Computed values

According to r2SCAN+rVV10, NbSr<sub>2</sub>O<sub>4</sub> (Pbam) has an enthalpy of formation of -3.04 eV/atom.